DFT results

The (11-20) surface of HgZn<sub>4</sub>Se<sub>2</sub>Te<sub>3</sub> (R3m) (film thickness 8.5 Å) was studied in EV93, where its ionization energy equals 5.00 eV.
The (001) surface of Sr<sub>2</sub>CrN<sub>3</sub> (P-1) (film thickness 6.0 Å) was studied in r²SCAN, where its ionization energy equals 3.30 eV.
Within r2SCAN+D3(BJ), an isolated sheet of Sn<sub>2</sub>PtS<sub>6</sub> (C2/m) (2L) is found to have an ionization energy of 6.59 eV.
Within r2SCAN+D3(BJ)-ATM, the (110) surface of CuBO<sub>2</sub> (I-42d) (film thickness 9.1 Å) is found to have an ionization energy of 5.02 eV.
A (010) film of RbAg2Cl3 (about 8 Å thick (on the ordered crystal's own axes), with Na for the outermost Ag) was studied in HISS, where its ionization energy equals 6.91 eV.
An isolated sheet of NbSe<sub>2</sub>Br<sub>2</sub> (C2/m) (2L) was studied in HSE06+D3, where its ionization energy equals 5.84 eV.
A neutral Se-on-Te antisite (site 5 of 5) in a sheet of In2Ga4Te5Se (36-atom cell) was studied in GGA-PBEsol (remark: doubtful), where its ionization energy equals 5.10 eV.
The (100) surface of Zn5STe4 (Imm2) (4.2 Å film) was studied in vdW-DF2, where its ionization energy equals 5.78 eV.
Within r2SCAN+rVV10, an isolated sheet of Ag<sub>2</sub>WSe<sub>4</sub> (I-42m) (1 layer thick) is found to have an ionization energy of 5.31 eV.
The (11-20) surface of YGaSe<sub>2</sub> (R-3m) (film thickness 10.1 Å) was studied in r²SCAN, where its ionization energy equals 4.00 eV.
Within mTASK, the (010) surface of Mg<sub>3</sub>SeTe<sub>2</sub> (Cc) (film thickness 13.3 Å) is found to have an ionization energy of 6.13 eV.
The (100) surface of InAl<sub>2</sub>NP<sub>2</sub> (Imm2) (film thickness 9.4 Å) was studied in SG4, where its ionization energy equals 5.36 eV.
The (11-20) surface of InAlPSb (R3m) (film thickness 8.4 Å) was studied in LDA, where its ionization energy equals 5.09 eV.
Within GGA-PBEsol, the (100) surface of YInV<sub>2</sub>O<sub>8</sub> (I-4m2) (film thickness 10.5 Å) is found to have an ionization energy of 7.37 eV.
The (100) surface of Zn<sub>6</sub>S<sub>5</sub>Te (C2) (film thickness 17.4 Å) was studied in r2SCAN+D3(BJ)-ATM, where its ionization energy equals 5.88 eV.
The (010) surface of Y<sub>2</sub>NiGe (P2<sub>1</sub>/m) (film thickness 4.1 Å) was studied in HSE (remark: doubtful: this k-mesh is coarse for a metal), where its ionization energy equals 3.02 eV.
The (100) surface of dilithium cyanamide (Li<sub>2</sub>CN<sub>2</sub>) (I4/mmm) (film thickness 5.5 Å) was studied in GGA-PBEsol, where its ionization energy equals 4.89 eV.
The (11-20) surface of Cs<sub>4</sub>ZnAs<sub>2</sub> (R-3m) (film thickness 15.4 Å) was studied in optB88-vdW, where its ionization energy equals 1.89 eV.
The (110) surface of SrBiO<sub>2</sub>Br (P2<sub>1</sub>/m) (film thickness 10.8 Å) was studied in HSE, where its ionization energy equals 6.64 eV.
Within HSE, the (11-20) surface of LuBiO3 (R3c) (11.8 Å film) is found to have an ionization energy of 6.47 eV.
Within HSE, the (11-20) surface of BaVF<sub>6</sub> (R-3m) (film thickness 3.7 Å) is found to have an ionization energy of 7.94 eV.
Within r²SCAN, a film, in (110) orientation, of SrCaMgP<sub>2</sub> (approximately 8 Å thick, indexed in the ordered unit cell, with Hg on the outermost Ca sites) is found to have an ionization energy of 3.93 eV.
The (100) surface of RuIr<sub>2</sub>Cu<sub>2</sub>Al<sub>4</sub> (I-4m2) (film thickness 4.0 Å) was studied in HSE12s, where its ionization energy equals 4.47 eV.
Within TASK, an isolated sheet of Ca<sub>2</sub>HgBr<sub>6</sub> (C2/m) (3L) is found to have an ionization energy of 7.65 eV.